DFT results

hydroxylated monoclinic HfO₂(-111) slab carrying 2.3 bridging and 2.3 terminal OH groups per square nanometer, band of the O-H stretch of OH bonded to Hf (one mode per cell) at the reacting site before the step O-H* + SiMe2(NMe2)2 → O-SiMe2(NMe2)* + HNMe2, 1.3 nm² cell | r2SCAN+rVV10 | average length of the stretching bonds: 0.961 angstrom | Cartesian harmonic force constant k coupling the two atoms along their bond: 49.7 eV/Å²
OH-terminated α-cristobalite SiO₂(101) bearing 4.9 single Si–OH groups per square nanometer, surface Si atom (bonded to 3 O, and to Si of the adsorbate; 1.7 Å below the adsorbate-free surface's top heavy atom) beside reacted SiF2 (turned into F2HOSi (with OH from the slab, on Si)), coverage 0.61 per nm² | r2SCAN ΔSCF on r2SCAN+rVV10 geometries (remark: its lab check passed, but had no case like this; other products may be lower) | Si 2p3/2 binding energy (referenced to the vacuum level of the adsorbate-free surface, calibrated to one measured line): 108.06 eV | Si 2p3/2 binding energy shift relative to the substrate peak: -0.58 eV | ΔBE_initial(Si 2p3/2) vs. substrate peak: -0.25 eV | screening component of the substrate-referenced silicon 2p3/2 binding-energy shift: -0.33 eV
thermal ALD of NiSi on Ni/Si-terminated NiSi(111) from Ni(iPr-amd)2, then SiH2Cl2, doses: 10 Pa for 2 s then 100 Pa for 10 s, with 5 s purges, iPr-amd: N,N'-diisopropylacetamidinate | a mean-field microkinetic model on RPBE//rev-vdW-DF2 (worse than guessing on published processes) (remark: this model missed its lab check; growth from the precursor alone may be false; the precursor already loosens a ligand as it lands; the model has no sink for the precursor's carbon, so any that stays limits growth; some by-products' volatility is assumed; no growth of NiSi; that may be false, as this functional puts deposition too far uphill) | net Ni GPC at 400 °C: 0.00 atoms/nm² | net Si GPC at 400 °C: 0.00 atoms/nm²
aqueous conversion of [Ti(C2H3O2)(OH)3(H2O)] (distorted octahedral, singlet, ligand bound by 2 carboxyl O) to [Ti(C2H3O2)(OH)3] (trigonal bipyramidal, singlet, ligand bound by 2 carboxyl O), balanced by liquid water; ligand, in any protonation state: acetate | PBE0-D3(BJ)/SMD//B3LYP-D4 with no outer waters (remark: not checked against measurements) | standard Gibbs energy change at 25 °C: -0.2 kJ mol⁻¹